Calculated properties

GaSi3C3N (space group No. 6); DFT-r2SCAN; formation energy from the elements: -0.4 eV atom⁻¹
Li3Mg4Ga (space group No. 166); DFT-r2SCAN; formation energy from the elements: -0.1 eV atom⁻¹